Simulation summary

GGA-PBEsol predicts that PtAu2AgIn2 (space group R3m) has a theoretical band gap of 0.0 eV.
r²SCAN predicts that trigonal CaPAsO₆ (space group P312) (in the unit cell of CaSbAsO₆) has a theoretical band gap of 2.7 eV.
HSEsol predicts that tetragonal Pt₂CuZn (space group I4/mmm) has a theoretical band gap of 0.0 eV.
HSE gives cubic LaPt₄Ag (space group F4̄3m) a theoretical band gap of 0.0 eV.
HSE predicts that cubic PdCd (space group Pm3̄m) has a theoretical band gap of 0.0 eV.
r2SCAN+rVV10 predicts that monoclinic SnGe₃Se₃Te (space group Pm) has a theoretical band gap of 0.7 eV.
HSE predicts that tetragonal Sc₄RuCo (space group I422) (at 4 GPa) has a theoretical band gap of 0.0 eV.
GGA-PBEsol predicts that trigonal Mg₄Zn₂Se₅Te (space group P3m1) has a theoretical band gap of 0.8 eV.
HSE gives monoclinic CdSr₂O₃ (space group C2/m) a theoretical band gap of 3.5 eV.
DFT-LDA gives rocksalt vanadium(III) nitride (space group Fm3̄m) a theoretical band gap of 0.0 eV. Experiment gives it a band gap of 0 eV (NaCl type, a metal, no gap).
HISS predicts that Ta2Ti2Cu3 (space group P3m1) has a theoretical band gap of 0.0 eV.
r2SCAN+rVV10 gives tetragonal CsHfSb (space group P4/nmm) a theoretical band gap of 0.0 eV.
HSE predicts that orthorhombic CuAgC₄N₆ (space group Amm2) (-1% biaxial strain parallel to (001)) has a theoretical band gap of 3.7 eV.
HSE predicts that Sc3WN4 (space group P2/c) has a theoretical band gap of 0.0 eV.
PBEsol+DMFT gives orthorhombic HfNb₂N (space group Cmc2₁) a theoretical band gap of 0.0 eV.
HSE predicts that orthorhombic Nb₂RuIrO₈ (space group Imm2) has a theoretical band gap of 1.4 eV.
GGA-PBEsol gives rhombohedral Ge₅Si₂ (space group R3m) (at 4.5 GPa) a theoretical band gap of 0.3 eV.
HSE predicts that NbRu2Zn (space group Fm-3m) has a theoretical band gap of 0.0 eV.
HISS predicts that tetragonal LuIrFeB₂ (space group I4̄m2) has a theoretical band gap of 0.0 eV.
GGA-PBEsol predicts that tetragonal Mg₄AgAl₃ (space group P4/mmm) has a theoretical band gap of 0.0 eV.
r²SCAN gives P3-type NaVS₂ (-2% uniaxial strain parallel to [112̄0]) (remark: not the ground state) a theoretical band gap of 0.0 eV.
revPBE0 gives monoclinic As₃N₅ (space group C2/c) (in the unit cell of P₃N₅) a theoretical band gap of 5.1 eV.
r2SCAN+SOC gives cubic BaBi₂ (space group Fd3̄m) a theoretical band gap of 0.0 eV.
revPBE0 gives triclinic Ga₂AlB₂As₅ (space group P1) a theoretical band gap of 2.0 eV.